- non-crystalline In–Ga–Zn oxide with [In]:[Ga]:[Zn] = 10:1:1, In atom (neighbours O at 2.09, 2.11, 2.19 and 2.24 Å; H at 1.85 Å; nearest metal In at 3.25 Å; 1.85 Å from the defect) at an O vacancy holding one H (charge +1; as H on metal; the missing O was bonded to 4 In; nearest metals In at 2.2 Å, In at 2.2 Å, In at 2.5 Å, In at 3.1 Å and Zn at 3.4 Å): LAK on r²SCAN geometries (remark: such values missed their lab check, which had only other elements; a learned potential made the glass) quadrupole coupling C_Q of ¹¹⁵In -174 MHz, field-gradient asymmetry η 0.15
- anatase-type TiO₂ with Zr occupying 5 of the Ti sites in 8 formula units, single SQS, zero stress, space group P2: PBEsol (remark: not checked against measurements) lowest zone-center optical phonon (24-atom cell, no LO-TO splitting) 45 cm-1, highest zone-center optical phonon (24-atom cell, no LO-TO splitting) 818 cm-1
- gaseous SiH2(NMe3)⁻, doublet, in loosely held pieces, anion of: dihydrido(trimethylamine)silicon: ωB97X-D3(BJ) (remark: the ion is at best metastable) shortest Si-H distance 1.549 Å, Si-N distance 4.547 Å
- Ag_6 cluster on the clean GaAs(110) surface, most stable three-dimensional or standing geometry: r²SCAN+rVV10 shortest Ag-Ag distance within the cluster 2.66 Å, shortest distance to a surface As atom 2.53 Å, net Bader charge on the cluster 0.15 e, net Hirshfeld spin moment on the cluster 0.0 μB, adhesion energy against the free cluster frozen in this shape (positive if bound) 5.01 eV